Q: What does PBE give for TaNbC2 (space group P-3m1)?
A: The average DOS within approximately ±0.2 eV of the Fermi level is 0.430 states/eV per atom and the ⟨v<sub>F</sub>⟩ is 4.375 10⁵ m/s.